Computed values

monoclinic MgMn4O8 (Cm); r2SCAN; density: 4.67 g/cm³; energy above competing phases: 2 meV/atom; cohesive energy: 5.08 eV/atom
Cs2TaSbO6 (C2/m); r2SCAN; density: 6.21 g/cm³; energy above competing phases: 3 meV/atom; cohesive energy: 5.17 eV/atom
tetragonal LiInH4 (I41/a); r2SCAN; density: 3.08 g/cm³; energy above competing phases: 153 meV/atom; cohesive energy: 2.22 eV/atom
HfNF (P4/nmm); r2SCAN; density: 11.65 g/cm³; energy above competing phases: 171 meV/atom